Within HSE12s, orthorhombic Nb₂PdSi₂ (niobium palladium silicide) (Immm) is found to have a calculated band gap of 0.00 eV.
Within r2SCAN+rVV10, trigonal Mo₃S₃Se₂Te (P3m1) (uniaxial [1-100] strain of -0.8%) is found to have a calculated band gap of 0.00 eV.